compound	space group	system	method	remark	result
SiO2/Si(001) (model 2)	-	Si atom (bonded to 1 O at 1.65 Å and 3 Si at 2.32 to 2.39 Å; 1.7 Å from the defect's centre; 1.2 Å into the Si from the interface) at an O vacancy with added H (charge 0; spin moment 1 μB; 1.1 Å into the Si from the interface) in a stack	PBEsol ΔSCF on HSE06 geometries	atoms' shifts narrowly missed their lab check; one small model of the interface; the passivant doesn't stay bonded at the defect; the frozen core made Si's shifts 12% too large in test molecules	initial-state part of the Si 2p shift (relative to the same atom without the defect) -0.44 eV; final-state (screening) part of the Si 2p shift (relative to the same atom without the defect) -0.30 eV
perovskite BaTiO3 with 2 Ta substituting for Ti and 1 Ba vacancy per 8 formula units	-	lowest-energy arrangement identified, zero stress, space group Cm (No. 8)	DD-PBE0 on r²SCAN+rVV10 geometries	not checked against measurements	calculated band gap 3.46 eV
amorphous In-Ga-Zn oxide (In:Ga:Zn = 1:3:6)	-	21 Ga atoms, defect-free, quenched sample 3	r²SCAN	not checked against measurements; a learned potential made the glass	standard deviation over atoms of the initial-state Ga 1s shift 0.23 eV; lowest initial-state Ga 1s binding-energy shift (relative to their mean) -0.31 eV; highest initial-state Ga 1s binding-energy shift (relative to their mean) 0.59 eV
reaction Co(acac)3* → Co(CH3C(O)CHC(CH2)O)(acac)2* + H* on Al/Co-terminated CoAl(110)	-	acac: acetylacetonate	rev-vdW-DF2	-	C-H distance in the transition state (breaking bond) 1.35 Å; magnitude of the transition state's imaginary frequency (rigid slab) 471 cm-1; net Bader charge on the adsorbate in the transition state -2.05 e; zero-point correction to the forward barrier -0.12 eV
a-InZnO (In:Zn = 1:1)	-	O atom (bonded to 2 In and 2 Zn at 2.01 to 2.21 Å), defect-free quenched configuration #4	HSE06 on r²SCAN geometries	such values missed their lab check; a learned potential made the glass	quadrupole coupling C_Q of ¹⁷O -1.11 MHz
transfer of one oxygen atom from adsorbed RuO(acac) to the Ru(10-11) surface to leave adsorbed Ru(acac)	-	acac: acetylacetonate	harmonic transition-state theory on rev-vdW-DF2	this method missed its lab check on barriers	log10 of the forward rate constant in s⁻¹ (200 °C) 9.3; log10 of the forward rate constant in s⁻¹ (300 °C) 10.0; log10 of the forward rate constant in s⁻¹ (400 °C) 10.5
model native oxide of W: a-WO3, 4.1 OH nm⁻²	-	reaction MoCl5 → MoCl4* + Cl* at a full inhibitor layer of bis(dimethylamino)dimethylsilane (bound by SiMe2(NMe2)2 + 2 H* → SiC4H13N* + C2H7N; 2.0 per nm²), less one molecule per cell,, 1.46 nm² surface unit cell, gas-phase pressure of 10 Pa	transition-state theory on rev-vdW-DF2//r²SCAN+rVV10	not checked against measurements; an unconfirmed saddle; one patch of a glass that a learned potential made; with estimated vibrations	log10 of the rate constant of the reaction from the adsorbed state in s⁻¹ (400 °C) 5.9
GeH4/m-HfO2(-111) adsorption system, fluorinated surface with 18.3 fluorine atoms/nm²	-	molecular adsorption, coverage 0.76 nm⁻²	ωB97M-V//r²SCAN+rVV10	not checked against measurements; the surface is metastable, as it has a lower form	adsorption energy (negative if bound) -0.34 eV
amorphous SiO2 with a surface Si-CH3 density of 4.1 nm⁻²	-	F atom (bonded to Si of the surface) of reacted BF3 (split into CH3BF2 (with CH3 from the slab, with no bond to the surface) and F (on Si)), adsorbed at an areal density of 0.69/nm²	r²SCAN ΔSCF on r²SCAN+rVV10 geometries	its lab check passed, but had no case like this; one small patch, and a learned potential made the glass; other products may be lower	core-level F 1s binding energy (from the vacuum level of the adsorbate-free surface, calibrated to one measured line) 691.69 eV
OH/NH-covered β-Si3N4(0001), with 6.0 OH nm⁻² and 6.0 NH nm⁻²	-	reaction O-H* + Ru(EtCp)(dmpd) → O-Ru(dmpd)* + EtCpH (Ru(EtCp)(dmpd) = (2,4-dimethylpentadienyl)(ethylcyclopentadienyl)ruthenium), 1.50 nm² supercell	r²SCAN+rVV10	the slab has a lower form	H-C distance at the transition state (a bond that the reaction forms) 1.12 Å; Ru-O distance at the transition state (a bond that the reaction forms) 2.99 Å; O-H distance at the transition state (a bond that the reaction breaks) 1.91 Å; lower bound on the transition state's imaginary frequency 149 cm-1
breaking of the Hf-O bond in a cluster model of HfO2, Hf(OH)3-OHf(OH)3, on reaction with H2SO4 in the aqueous phase	-	1 M pre-complexed etchant, +3 explicit H2O, new metal-ligand bond forms first	ωB97M-V/SMD//B3LYP-D4	this method missed its lab check; the metal has fewer neighbors than in many solids, so may react far more easily than its film; the metal may hold too few waters; ωB97M-V's barriers on metals are below measured ones; forms with a further bridge, which can be much lower, were left out	Gibbs energy barrier at 25 °C (largest rise from the reactants or any minimum reached first) 58.5 kJ/mol; log10 of the Eyring rate per bond in s⁻¹ (25 °C, 1 mol/L of preassociated etchant) 2.5
polar Pca2_1 Hf0.5Zr0.5O2(001) slab between the (110) faces of two tungsten electrodes shorted together	-	8 cation planes thick, ordered alloy, bcc W strained to fit the film, abrupt single-domain model, polarization counted from cubic fluorite, with Nb in place of all the outermost cations and 1/2 O added for each outermost cation at its top interface, polarized away from the top interface, at the interface that the polarization points toward	r²SCAN+rVV10	not checked against measurements	distance from the film's outermost cations to the electrode's first plane 2.55 Å; buckling of the electrode's first plane 0.34 Å; Bader charge of the nearer half of the electrode -0.03 e/nm²; mean Bader charge of the film's outermost O -1.26 e; greatest height of the film's O beyond its outermost cations 0.90 Å
the gas-phase dissociative electron attachment e⁻ + Sn(OtBu) → Sn + OtBu⁻	-	-	CCSD(T)//ωB97X-D3(BJ)	not checked against measurements; an atom's spin-orbit lowering may be too small	thermochemical threshold energy at 0 K 1.42 eV
Si(100)-p(2×2) (clean, buckled dimers)	-	surface Si atom (bonded to 3 Si, and to N of the adsorbate; 0.2 Å below the adsorbate-free surface's top heavy atom) beside the adsorbed product of the step HfCp(NMe2)3 → Hf(C5H5)(NMe2)2* + NMe2*, adsorbed at an areal density of 0.85/nm²	r²SCAN on r²SCAN+rVV10 geometries	the product may have lower forms	Bader charge of Si (ground state) 0.86 e; Bader charge of Si (with the core hole, counting its charge) -0.29 e
Ta(CH3)Cl* → TaCl* + CH3* on the N-terminated ε-TaN(10-11) surface	-	-	r²SCAN+rVV10//rev-vdW-DF2	the same calculation in rev-vdW-DF2 missed its lab check	activation barrier from the adsorbed reactant 0.59 eV
amorphous InGaZnO4	-	Ga atom (bonded to 4 O; 2.81 Å from the defect) at an O vacancy holding one H (charge -1; as H on metal; the missing O was bonded to 2 In, 1 Ga and 1 Zn; nearest metals In at 1.6 Å, In at 2.0 Å, Zn at 2.2 Å, Ga at 3.3 Å and Ga at 3.4 Å)	HSE06 on r²SCAN geometries	such values missed their lab check; a learned potential made the glass; metals trap two of the electrons, and in HSE06 such forms are almost never as stable as charge +1	quadrupole coupling C_Q of ⁷¹Ga 25.0 MHz
H interstitial impurity inside a free-standing octahedral (1T) ZrS2 monolayer	-	-	HSE	a shallow level, mostly set by the cell's size; depends on the cell's size; the same atoms are lower as another defect; one charge is never the lowest in HSE06 (negative U); such values missed their lab check	transition level above valence band (+1/0) 1.79 eV; transition level below conduction band (+1/0) 0.26 eV; transition level relative to the vacuum level (+1/0) -5.32 eV
amorphous Ga2O3	-	O atom (bonded to 3 Ga; 2.47 Å from the defect) at an O vacancy holding two H (charge 0; as two H on metals; the missing O was bonded to 3 Ga; nearest metals Ga at 1.6 Å, Ga at 1.8 Å, Ga at 2.7 Å, Ga at 2.8 Å and Ga at 3.4 Å)	HSE06 on r²SCAN geometries	such values missed their lab check; a learned potential made the glass	quadrupole coupling C_Q of ¹⁷O 5.84 MHz
pair of neutral Ge and Sn atoms in vacuum	-	lowest electronic state found, relative to the separated-atom limit	scalar-relativistic r²SCAN	not checked against measurements	interaction energy (2.2 Å apart) -2.116 eV
ZnO	#186	slip by 1/3[1-100] on the (0001) plane, glide set, ε_∥ = −2% (biaxial, in the slip plane, tension positive)	r²SCAN	-	slip vector length 1.831 Å
gas-phase dissociation TiCl3(NEtMe)⁻ → TiCl3 + NEtMe⁻	-	-	ωB97M-V//ωB97X-D3(BJ)	not checked against measurements	dissociation energy at 0 K 4.65 eV
pristine Cu(111)	-	C atom (in C4H13AlN; bonded to 3 H and C) of reacted AlH3(NEtMe2) (split into C4H13AlN (on Cu) and H (on Cu)), adsorbed at an areal density of 1.14/nm²	r²SCAN ΔSCF on r²SCAN+rVV10 geometries	not checked against measurements; other products may be lower	initial-state part of the C 1s shift (relative to C bonded to 3 H and C in gaseous AlH3(NEtMe2), after adding the adsorbate-free surface's work function) 1.13 eV
Cr adatom on a free-standing 1T-PtSe2 monolayer with a nearest-neighbour Se divacancy across the layer, one vacancy in the top and one in the bottom face	-	-	r²SCAN+rVV10	this method missed its lab check; may not be converged	energy relative to the free atom (at the transition state for passing through) -3.22 eV; energy relative to bulk Cr (at the transition state for passing through) 0.53 eV; energy relative to an adatom on the pristine sheet (at the transition state for passing through) -1.54 eV
an isolated pair of neutral Ne and Sb atoms	-	lowest electronic state found, relative to the separate atoms	scalar-relativistic r²SCAN	not checked against measurements	interaction energy (0.2 Å apart) 9261.3 eV; interaction energy (0.25 Å apart) 5700.9 eV; interaction energy (0.3 Å apart) 3762.8 eV; interaction energy (0.35 Å apart) 2625.4 eV; interaction energy (0.4 Å apart) 1882.7 eV; interaction energy (0.45 Å apart) 1362.9 eV
ZrCl3 adsorbed on Si-terminated ZrSi2(021) (axes c < a < b)	-	-	RPBE//rev-vdW-DF2	the same calculation in rev-vdW-DF2 missed its lab check	adsorption energy (negative if bound) -2.07 eV; formation energy (against Zr(s), HCl(g) and H2(g)) -4.99 eV
gaseous IrCp(CO)(PH3)	-	name: carbonyl(cyclopentadienyl)(phosphine)iridium	ωB97X-D3(BJ)	-	Hirshfeld charge on the Ir atom -0.05 e; Hirshfeld charge on the cyclopentadienyl ligand -0.01 e; Hirshfeld charge on the carbonyl ligand -0.11 e; Hirshfeld charge on the phosphine ligand 0.17 e
Si–O bond cleavage in Si(OH)3-OAl(OH)2(H2O) (aluminum silicate cluster model) by HF2⁻ in aqueous solution	-	3 extra explicit H2O, [etchant] = 1 M, associative pathway	ωB97M-V/SMD//B3LYP-D4	this method missed its lab check; includes the metal's uptake of water; the metal may hold too few waters; forms with a further bridge, which can be much lower, were left out	Gibbs energy of the product complex relative to the separated reactants (25 °C) -11.2 kJ/mol
wurtzite Al0.67Sc0.33N alloyed with La at 16.7% of the cation sites	-	(0001) film, ε_xx = ε_yy = +1%, single SQS cell (Al24Sc16La8N48), single ferroelectric domain	r²SCAN+rVV10	this method missed its lab check	piezoelectric constant d33,f of a clamped film (along its normal) 12.12 pm/V
S vacancy in the near-interface region of amorphous SiO2 on a single MoS2 layer	-	1.5 Å into the monolayer MoS2 from interface 1, total charge +1, reaction: H in the S vacancy → the vacancy + H on a nearby anion	r²SCAN+rVV10 + transition-state theory with a kT/h prefactor	one path at one site in one model; may include a change elsewhere in the stack; not checked against measurements	log10 of the zero-point-corrected forward rate per second (at 125 °C) -8.3; log10 of the zero-point-corrected forward rate per second (at 400 °C) 0.6; log10 of the zero-point-corrected reverse rate per second (at 125 °C) -0.8; log10 of the zero-point-corrected reverse rate per second (at 400 °C) 5.1
diamond-cubic Ge	-	substitutional platinum (PtGe), spin-polarized, total moment 1 μB at charge state -1 and 0 μB at charge state -2	HSE06 + one-dimensional multiphonon theory	the spin is unsure; the carrier changes its orbital on the way; from an extrapolated curve; other routes probably dominate; such values missed their lab check badly, and real capture can be far faster	direct multiphonon capture cross-section at 300 K (hole capture at charge -2) 1.2e-20 cm²; direct multiphonon capture cross-section at 450 K (hole capture at charge -2) 1.6e-18 cm²; direct multiphonon capture coefficient at 300 K (hole capture at charge -2) 2.3e-13 cm³/s; activation energy of the capture cross-section near 300 K (hole capture at charge -2) 0.36 eV
Heusler Pd2HfAl	Fm-3m	r2SCAN structure	GGA-PBEsol	the lattice has imaginary phonons at 295 K in one or more functionals	product ρλ of resistivity and mean free path (constant mean free path) 11.0 ×10⁻¹⁶ Ω m²
monoclinic (P21/c) HfO2 with Ce on 6.25% of the cation sites, with the dopants filling adjacent cation planes in turn, normal to the polar phase's b axis	-	stress-free, Hf30Ce2O64 cell	GGA-PBEsol	not checked against measurements	calculated band gap (counting any defect levels) 2.17 eV